DFT results

DFT (r2SCAN) predicts that copper incorporated on ruthenium sites at the Σ9 symmetric tilt GB (plane (221), rotation axis [1-10]) in CsCl-type RuAl (boundary loaded with 3.75 solute atoms per nm²) has a smallest distance between an copper atom and any aluminum atom of 2.59 angstrom, a smallest distance between an copper atom and any ruthenium atom of 2.82 angstrom, a Q_Bader of solute Cu of -0.52 e and an extra boundary-normal displacement of the grains compared with the clean boundary (positive = expansion) of 0.02 angstrom.